| Formula | Space group | System | Method | Substitutional energy [eV] |
|---|---|---|---|---|
| Na2MnSnO4 | P2/m, #10 | Al-on-Mn substitution, 1/4 substitution | PBEsol | -2.85 |